First-principles data

Task: estimate the DFT-r2SCAN result for Cs2RbBiF6 (cesium rubidium bismuth fluoride) in P21/c.
Answer: magnetic moment 0.00 μB per atom

Task: estimate the DFT-r2SCAN result for CoVO4 (cobalt vanadium oxide) in P4/nmm.
Answer: density 4.47 g/cm³, energy above competing phases 168 meV/atom and cohesive energy 5.28 eV/atom

Q: What does r2SCAN+U+rVV10 give for MnLiSi2O6 in Cmce?
A: The formation energy is -2.69 eV per atom.

Q: What does DFT-PBE give for Th7Ni3 in P63mc?
A: The magnetic moment is 0.00 μB per atom.